Computed values

r²SCAN+rVV10//rev-vdW-DF2 gives the reaction Al(C2H5)3Cl* + ZrCpCl2* → Zr(C2H5)CpCl2* + Al(C2H5)2Cl* on Al-terminated D023-ZrAl3(110) (remark: the same calculation in rev-vdW-DF2 missed its lab check; further bonds break past the saddle) an activation barrier from the separately adsorbed reactants of 1.39 eV.